First-principles data

Q: What does r2SCAN meta-GGA give for BaMg₂N₂ in P3̄m1?
A: The ε_∞ (r2SCAN) is 6.26.